Calculated properties

Formula; Functional; Remark; Result; experimental value
interface of BaSnO3 with BaTiO3 grown on PbSnO3(001); a dielectric-dependent hybrid with spin–orbit coupling; this method failed a lab check: barrier for electrons; conduction band offset Ec(second layer) − Ec(first layer) 0.630 eV; -
interface of In0.1875Al0.6875Ga0.125N with Al0.1875Ga0.8125N grown on GaN(0001); HSE06 with spin–orbit coupling; -; "conduction band offset Ec(second layer) − Ec(first layer) -0.022 eV; calculated band gap Eg of the first layer 3.781 eV; calculated band gap Eg of the second layer 3.572 eV"; -
interface of Mg0.25Zn0.75O with ZnO grown on Mg0.25Zn0.75O(0001); HSE06 with spin–orbit coupling; -; "conduction band offset Ec(second layer) − Ec(first layer) -0.362 eV; calculated band gap Eg of the first layer 3.037 eV; calculated band gap Eg of the second layer 2.472 eV"; -
interface of InAs with In0.6875Al0.125Ga0.1875As grown on InAs(001); HSE06 with spin–orbit coupling; -; "conduction band offset Ec(second layer) − Ec(first layer) 0.174 eV; valence band offset Ev(first layer) − Ev(second layer) -0.027 eV; calculated band gap Eg of the first layer 0.300 eV; calculated band gap Eg of the second layer 0.446 eV"; -
interface of SrTiO3 with KTaO3 grown on CaHfO3(001); a dielectric-dependent hybrid with spin–orbit coupling; this method failed a lab check: barrier for electrons; conduction band offset Ec(second layer) − Ec(first layer) 0.003 eV; -
interface of In0.6875Ga0.3125P0.9375Sb0.0625 with CdS grown on CdS(110); HSE06 with spin–orbit coupling; this method failed a lab check: barrier for electrons; conduction band offset Ec(second layer) − Ec(first layer) -0.245 eV; -
interface of LaScO3 with KTa0.75Nb0.25O3 grown on KTa0.75Nb0.25O3(001); a dielectric-dependent hybrid with spin–orbit coupling; this method failed a lab check: barrier for electrons; conduction band offset Ec(second layer) − Ec(first layer) -2.753 eV; -
interface of Y0.5Bi0.5Ga0.25Lu0.75O3 with AgTa0.25Nb0.75O3 grown on Y0.5Bi0.5Ga0.25Lu0.75O3(001); a dielectric-dependent hybrid with spin–orbit coupling; this method failed a lab check: barrier for electrons; conduction band offset Ec(second layer) − Ec(first layer) -1.835 eV; -
interface of InP0.875Sb0.125 with GaP0.375Sb0.625 grown on InP(001); HSE06 with spin–orbit coupling; -; "conduction band offset Ec(second layer) − Ec(first layer) 0.507 eV; valence band offset Ev(first layer) − Ev(second layer) -0.453 eV; calculated band gap Eg of the first layer 0.925 eV; calculated band gap Eg of the second layer 0.979 eV"; -
interface of InP with ZnS0.1875Te0.8125 grown on InP(110); HSE06 with spin–orbit coupling; this method failed a lab check: barrier for electrons; conduction band offset Ec(second layer) − Ec(first layer) 0.796 eV; -
interface of In0.5625Al0.4375P0.625Sb0.375 with InP grown on InP(001); HSE06 with spin–orbit coupling; -; "conduction band offset Ec(second layer) − Ec(first layer) -0.533 eV; valence band offset Ev(first layer) − Ev(second layer) 0.533 eV; calculated band gap Eg of the first layer 1.384 eV; calculated band gap Eg of the second layer 1.384 eV"; -
interface of Zn0.875Mg0.125S0.6875Te0.3125 with AlAs grown on Ge(110); HSE06 with spin–orbit coupling; this method failed a lab check: barrier for electrons; conduction band offset Ec(second layer) − Ec(first layer) 0.142 eV; -
interface of AlAs0.3125P0.6875 with GaAs grown on GaAs(001); HSE06 with spin–orbit coupling; -; "conduction band offset Ec(second layer) − Ec(first layer) 0.220 eV; valence band offset Ev(first layer) − Ev(second layer) -0.796 eV; calculated band gap Eg of the first layer 1.880 eV; calculated band gap Eg of the second layer 1.304 eV"; -
Al0.4375Ga0.5625N/AlN on AlN(0001); HSE06 with spin–orbit coupling; -; "conduction band offset Ec(second layer) − Ec(first layer) 0.896 eV; calculated band gap Eg of the first layer 4.265 eV; calculated band gap Eg of the second layer 5.636 eV"; -
interface of β-Al0.5Ga1.5O3 with β-Al1.25In0.25Ga0.5O3 grown on β-Al0.5Ga1.5O3(−201); a dielectric-dependent hybrid with spin–orbit coupling; -; "conduction band offset Ec(second layer) − Ec(first layer) 0.416 eV; calculated band gap Eg of the first layer 5.554 eV; calculated band gap Eg of the second layer 6.019 eV"; -
PbZr0.75Hf0.25O3/BiScO3 on PbZr0.75Hf0.25O3(001); a dielectric-dependent hybrid with spin–orbit coupling; this method failed a lab check: barrier for electrons; conduction band offset Ec(second layer) − Ec(first layer) -0.253 eV; -
PbHfO3/PbZr0.75Sn0.25O3 on PbZr0.75Sn0.25O3(001); a dielectric-dependent hybrid with spin–orbit coupling; this method failed a lab check: barrier for electrons; conduction band offset Ec(second layer) − Ec(first layer) 0.119 eV; -
interface of GaSb with AlSb grown on Al0.75Ga0.25Sb(001); HSE06 with spin–orbit coupling; -; "conduction band offset Ec(second layer) − Ec(first layer) 0.522 eV; valence band offset Ev(first layer) − Ev(second layer) 0.497 eV; calculated band gap Eg of the first layer 0.503 eV; calculated band gap Eg of the second layer 1.522 eV"; the interface of GaSb with AlSb: conduction band offset = 0.5 eV (in size, superlattice, photoemission), valence band offset = 0.4 eV (in size, superlattice, photoemission)
SrHf0.5Ti0.5O3/LaScO3 on SrHf0.5Ti0.5O3(001); a dielectric-dependent hybrid with spin–orbit coupling; this method failed a lab check: barrier for electrons; conduction band offset Ec(second layer) − Ec(first layer) 1.662 eV; -
interface of In0.1875Ga0.8125P with AlAs0.5625P0.4375 grown on GaAs(001); HSE06 with spin–orbit coupling; -; "conduction band offset Ec(second layer) − Ec(first layer) -0.285 eV; valence band offset Ev(first layer) − Ev(second layer) 0.350 eV; calculated band gap Eg of the first layer 1.849 eV; calculated band gap Eg of the second layer 1.914 eV"; -
interface of In0.5Ga0.5As0.4375P0.5625 with AlP grown on GaAs(001); HSE06 with spin–orbit coupling; -; "conduction band offset Ec(second layer) − Ec(first layer) -0.249 eV; valence band offset Ev(first layer) − Ev(second layer) 0.741 eV; calculated band gap Eg of the first layer 1.394 eV; calculated band gap Eg of the second layer 1.886 eV"; -
interface of AlAs0.25Sb0.75 with GaAs0.1875Sb0.8125 grown on GaSb(001); HSE06 with spin–orbit coupling; -; "conduction band offset Ec(second layer) − Ec(first layer) -0.505 eV; valence band offset Ev(first layer) − Ev(second layer) -0.504 eV; calculated band gap Eg of the first layer 1.380 eV; calculated band gap Eg of the second layer 0.371 eV"; -
interface of β-In0.5Ga1.5O3 with β-Al0.25In0.5Ga1.25O3 grown on β-Al0.25In0.5Ga1.25O3(001); a dielectric-dependent hybrid with spin–orbit coupling; -; "conduction band offset Ec(second layer) − Ec(first layer) 0.140 eV; calculated band gap Eg of the first layer 4.459 eV; calculated band gap Eg of the second layer 4.526 eV"; -
GaAs0.125P0.875/AlP on GaAs0.1875P0.8125(001); HSE06 with spin–orbit coupling; -; "conduction band offset Ec(second layer) − Ec(first layer) -0.586 eV; valence band offset Ev(first layer) − Ev(second layer) 0.698 eV; calculated band gap Eg of the first layer 2.117 eV; calculated band gap Eg of the second layer 2.229 eV"; -